DFT results

According to r²SCAN + SOC, TaNi14In in P4/mmm has a m_L(Ta) with spins along the c direction of -0.003 μ_B, a m_L(In) with spins along the c direction of 0.003 μ_B, an orbital moment μ_L of Ta for spins parallel to the a axis of -0.003 μ_B and an orbital moment μ_L of In for spins parallel to the a axis of 0.003 μ_B.